DFT results

Compound, Symmetry, Case, Functional, Remark, Isotropic ⁶⁷Zn hyperfine coupling a [MHz], Axial ⁶⁷Zn hyperfine coupling b (A∥ = a + 2b) [MHz]
wurtzite zinc oxide, "P63mc, no. 186", "Na on the Zn site next to S on the O site, charge 0, spin 1/2, about C3v symmetry, nucleus: Zn with 4 O at 1.96 to 1.98 Å, 4.58 Å from the atom with the most spin, mean of 6 alike", DD-PBE0 on HSE06 geometries, this charge is never the stable one; the isotropic part lacks core polarization, -2.28, 0.28
cubic Y2O3, Ia-3, "Zn on Y's site, charge +2, spin 3/2, on the Y site with 6 O at a mean 2.28 Å, about C3 symmetry, nucleus: Zn with 3 O at 1.94 Å, part of the defect, 2.91 Å from the atom with the most spin", r²SCAN on HSE06 geometries, "a lower, rearranged state exists; the ground state is unsure; the isotropic part lacks core polarization", -5.38, 0.11
β-gallium oxide, "C2/m, no. 12", "Fe on the Ga site next to Zn on the Ga site, charge +2, spin 3, on the Ga site with 4 O at a mean 1.84 Å and the Ga site with 6 O at a mean 2.00 Å, about C1 symmetry, nucleus: Zn with 4 O at 1.89 to 2.00 Å, part of the defect, 3.3 Å from the atom with the most spin", DD-PBE0 on HSE06 geometries, the ground state is unsure; the isotropic part lacks core polarization, -1.98, 0.33
α-alumina, "R-3c, no. 167", "C on the Al site next to Zn on the Al site, charge -1, spin 1/2, about C1 symmetry, nucleus: Zn with 6 O at 1.92 to 2.20 Å, part of the defect, 2.84 Å from the atom with the most spin", PBEsol on HSE06 geometries, the isotropic part lacks core polarization, 2.07, 0.35